Computed values

compound, case, theory, remark, "basal-plane high-frequency permittivity ε_∞,11, 3 ∥ c", "ε_∞,∥"
wurtzite GaN alloyed with Er at 8.33% of the cation sites, "fully relaxed Ga44Er4N48 supercell, one special quasi-random structure", PBEsol, the same calculation in r2SCAN+rVV10 missed its lab check, 6.05, 6.23
wurtzite GaN with Sc on 25% of the cation sites, "(0001) film at +1% biaxial strain, one quasi-random Ga36Sc12N48 cell", LDA, the same calculation in r2SCAN+rVV10 missed its lab check, 6.10, 6.26
Zn/Zr co-substituted wurtzite GaN with cation-site fractions of 8.33% Zn and 8.33% Zr, "fully relaxed Ga40Zn4Zr4N48 supercell, one special quasi-random structure", r²SCAN+rVV10, this method missed its lab check, 5.75, 5.97
wurtzite AlN with Mg on 4.17% of the cation sites and Sn on 4.17% of the cation sites, "stress-free, one quasi-random Al44Mg2Sn2N48 cell", LDA, the same calculation in r2SCAN+rVV10 missed its lab check, 4.57, 4.80
"wurtzite ZnO doped with Hf (2.08% of cation sites), charge-compensated by cation vacancies (2.08% of cation sites)", "fully relaxed Zn46HfO48 supercell, one special quasi-random structure", PBEsol, "the same calculation in r2SCAN+rVV10 missed its lab check; the gap is narrow, which makes responses unsure", 5.16, 5.15
wurtzite GaN with Lu on 8.33% of the cation sites, "(0001) film at -2% biaxial strain, one quasi-random Ga44Lu4N48 cell", r2SCAN, the same calculation in r2SCAN+rVV10 missed its lab check, 5.39, 5.69
wurtzite GaN alloyed with Sc at 8.33% of the cation sites, "(0001) film, equibiaxial strain -2%, one SQS realization, cell contents Ga44Sc4N48", r²SCAN+rVV10, this method missed its lab check, 5.37, 5.67
"w-AlN with 16.7% La on the cation sublattice, ordered as complete columns parallel to c", unstrained Al40La8N48 supercell, PBEsol, the same calculation in r2SCAN+rVV10 missed its lab check, 5.64, 5.56
"wurtzite Zn0.67Mg0.33O doped with Zr (2.08% of cation sites), charge-compensated by cation vacancies (2.08% of cation sites)", "fully relaxed Zn30Mg16ZrO48 supercell, one special quasi-random structure", r2SCAN, the same calculation in r2SCAN+rVV10 missed its lab check, 3.61, 3.69
wurtzite Al0.75Sc0.25N alloyed with Ga at 16.7% of the cation sites, "(0001) film, equibiaxial strain +1%, one SQS realization, cell contents Al28Sc12Ga8N48", PBEsol, the same calculation in r2SCAN+rVV10 missed its lab check, 5.42, 5.69
wurtzite Zn0.67Mg0.33O with Al on 8.33% of the cation sites and compensating vacancies on 4.17% of the cation sites, "stress-free, one quasi-random Zn26Mg16Al4O48 cell", r2SCAN, the same calculation in r2SCAN+rVV10 missed its lab check, 3.45, 3.52
Ca/Hf co-substituted wurtzite AlN with cation-site fractions of 12.5% Ca and 12.5% Hf, "fully relaxed Al36Ca6Hf6N48 supercell, one special quasi-random structure", r2SCAN, the same calculation in r2SCAN+rVV10 missed its lab check, 4.75, 4.97